[r²SCAN+rVV10] Dy3GaS6 (Cmc21), (021) surface: surface energy per unit area = 0.78 J m-2
[r²SCAN+rVV10] Ca1 Se2 Sn1 (#123), (110)-oriented surface: ionization potential = 3.58 eV
[AFQMC on cohesion (with the RPA's size correction)] chalcopyrite CuAlS2: AFQMC cohesive energy = 4.34 eV atom⁻¹, fraction of the cohesive energy due to electron correlation = 39 %
[the RPA on formation and cohesion (on r²SCAN's orbitals)] inverse perovskite LiBaF3: RPA atomization energy per atom = 4.83 eV atom⁻¹, RPA-calculated E_form = -3.754 eV atom⁻¹
[r2SCAN] Fe3 Si1 Ti2 (#194): elastic shear modulus = 113 GPa, tensile modulus = 274 GPa
[r2SCAN] B4 La5 Rh15 (#123): volume per atom = 15.8 Å^3/atom
[HSE06] LiPbF5 (C2/c): computed E_gap = 5.05 eV
[r2SCAN] YCuSn (P63mc): computed E_gap = 0.00 eV
[HSE06] B3 O6 Sb1 (#5): computed direct gap Eg^dir = 5.85 eV
[r2SCAN] C1 In2 Nb3 (#213): calculated density = 8.79 g/cm^3, signed distance to the hull of all other phases (positive above) = 116 meV per atom, E_coh = 5.56 eV atom⁻¹, density of states at the Fermi level = 0.31 per eV per atom
[r2SCAN] Te2 Zr3 (#139): elastic shear modulus = 29 GPa, tensile modulus = 69 GPa
[the RPA on the volume (on r²SCAN's orbitals)] stannite-type Cu2CdSiTe4: V_RPA = 27.85 Å^3/atom
[HSE06] MgCr2S4 (Fd-3m): computed direct gap Eg^dir = 2.86 eV
[derived from G0W0 from HSE06] Ba1 I6 Pt1 (#15): band gap increase from HSE06 to G0W0 = 0.72 eV
[r2SCAN] Lu3 Y1 (#194): compression modulus = 46 GPa
[r2SCAN] Fe3 Mg2 Mn1 (#166): heat of formation = 0.17 eV atom⁻¹
[r2SCAN] Li2SO4·H2O (#4): elastic shear modulus = 20 GPa, tensile modulus = 49 GPa
[r2SCAN] Ag1 Ga1 O2 (#33), (320)-oriented surface (remark: may be polar): surface energy per unit area = 1.02 J m-2
[a photovoltaic cell's simulation (drift-diffusion, with HSE06's gap and AMSET on r²SCAN's bands)] beta-CdP2: PCE under the lamp = 5.33 %, J–V curve fill factor under lamp irradiation = 80 %, Isc per watt of incident lamp light = 65 mA/W, open-circuit voltage (VOC) under the lamp = 1.02 V
[the RPA on a reaction (on r²SCAN's orbitals)] As2 Rh1 (#14): RPA energy cost of As loss as the elemental solid = 0.66 eV per As atom
[r2SCAN] Li8 Sb2 Te1 (#71): compression modulus = 30 GPa
[r2SCAN] Hf2 Mg3 Ni2 (#65): calculated density = 6.91 g/cm^3, signed distance to the hull of all other phases (positive above) = 29 meV per atom, E_coh = 4.14 eV atom⁻¹, density of states at the Fermi level = 0.41 per eV per atom
[HSE06] B1 Mg1 Na1 O3 (#15): computed E_gap = 5.66 eV
[r2SCAN] Al3 Nd2 Si1 (#25), (010)-oriented surface: surface energy per unit area = 1.33 J m-2